Computed values

We ran TASK on a Si dangling bond (backed by three N) with Sb in place of the Si near the interface of Si3N4 on the polar faces of Al0.25Ga0.75N (5.1 Å into the amorphous Si3N4 from interface 2, the N face, (000-1), of Al0.25Ga0.75N against Si3N4) (remark: one site in one model; one charge is only metastable; the glass itself may hold the carrier; involves a charge at which the stack's own anions bond to each other; the same calculation in HSE06 missed its lab check) and found that its ε(+2/+1) − E_VBM, Al₀.₂₅Ga₀.₇₅N is 0.51 eV. We ran HISS on V_Ga near the interface of SiO₂ on polar Al₀.₂₅Ga₀.₇₅N surfaces (3.9 Å deep in Al₀.₂₅Ga₀.₇₅N from interface 2, the N-polar (000-1) face of Al₀.₂₅Ga₀.₇₅N in contact with SiO₂, 4-fold N coordinated) (remark: one site in one model; the same calculation in HSE06 missed its lab check) and found that its ε(0/-1) − E_VBM, Al₀.₂₅Ga₀.₇₅N is 1.82 eV.